With DFT-LDA, we obtain for hexagonal CsScS$_2$ in P6$_3$/mmc (-4.5% [1-100] uniaxial strain, lateral dimensions fixed) an energy relative to the unstrained cell of 15.77 meV/atom and a uniaxial stress, positive in tension of -4.812 GPa.
With DFT (PBEsol), we obtain for monoclinic In$_2$GaAlAs$_3$P in Cm (+2% equibiaxial strain in (001)) an energy relative to the unstrained cell of 6.703 meV/atom and a mean in-plane stress, positive in tension of 2.138 GPa.
With EAM (force field), we obtain for hexagonal TiPdAl in P6$_3$/mmc (+2% equibiaxial strain in (0001)) an energy relative to the unstrained cell of 8.065 meV/atom and a mean in-plane stress, positive in tension of 3.758 GPa.
Calculations on monoclinic TaNbAsP in Pc (+1.5% equibiaxial strain in (010)) with DFT (PBEsol) yield an energy relative to the unstrained cell of 9.891 meV/atom and a mean in-plane stress, positive in tension of 6.273 GPa.
With MS1, we obtain for RbK2H2F in I4/mmm (under biaxial strain of +1.5% in the (001) plane, other dimensions fixed) an energy relative to the unstrained cell of 1.098 meV/atom and a mean in-plane stress, positive in tension of 0.642 GPa.
Calculations on orthorhombic MgSiN2 in Pna21 (+2.4% uniaxial strain along [100], other dimensions held) with MACE-MPA-0 (machine-learned potential) yield an energy relative to the unstrained cell of 5.553 meV/atom and a uniaxial stress, positive in tension of 6.750 GPa.
Calculations on trigonal In$_3$BN$_3$P in P3m1 (-1% equibiaxial strain in (11-20)) with r2SCAN+SOC yield an energy relative to the unstrained cell of 2.616 meV/atom and a mean in-plane stress, positive in tension of -2.865 GPa.
With r2SCAN+D3(BJ), we obtain for orthorhombic InGaO$_3$ in Cmc2$_1$ (+0.75% uniaxial strain parallel to [100]) an energy relative to the unstrained cell of 0.421 meV/atom and a uniaxial stress, positive in tension of 1.461 GPa.
With WC, we obtain for orthorhombic Li$_4$CuNBrCl in Imm2 (under biaxial strain of +1% in the (010) plane, other dimensions fixed) an energy relative to the unstrained cell of 1.278 meV/atom and a mean in-plane stress, positive in tension of 1.220 GPa.
With DFT (r2SCAN), we obtain for tetragonal LuSc$_3$S$_4$F$_4$ in I4mm (+1.5% equibiaxial strain in (110)) an energy relative to the unstrained cell of 3.719 meV/atom and a mean in-plane stress, positive in tension of 2.678 GPa.
With PET-OMAD-S (machine-learned potential), we obtain for NaAg3ZrSe4 in P-43m (+1% biaxial strain in the (111) plane) an energy relative to the unstrained cell of 0.493 meV/atom and a mean in-plane stress, positive in tension of 0.284 GPa.
With DFT (PBEsol), we obtain for rutile MgF2 in P42/mnm (+1.5% shear strain between [001] and [110]) an energy relative to the unstrained cell of 0.407 meV/atom and a shear stress of 0.795 GPa.
Calculations on tetragonal Ga$_3$B$_4$P$_7$ in I-4m2 (under biaxial strain of -3% in the (100) plane, other dimensions fixed) with DFT (r2SCAN) yield an energy relative to the unstrained cell of 29.52 meV/atom and a mean in-plane stress, positive in tension of -11.15 GPa.
Calculations on FeSi-type RuGe (under biaxial strain of +2.25% in the (111) plane, other dimensions fixed) with DFT (r2SCAN) yield an energy relative to the unstrained cell of 19.18 meV/atom and a mean in-plane stress, positive in tension of 8.973 GPa.
Calculations on rhombohedral Sn$_2$GeSi in R3m (+3% equibiaxial strain in (0001)) with DFT (PBEsol) yield an energy relative to the unstrained cell of 17.60 meV/atom and a mean in-plane stress, positive in tension of 3.281 GPa.
With optB88-vdW, we obtain for wurtzite InP in P6$_3$mc (under biaxial strain of -4.5% in the (10-10) plane, other dimensions fixed) an energy relative to the unstrained cell of 52.50 meV/atom and a mean in-plane stress, positive in tension of -7.618 GPa.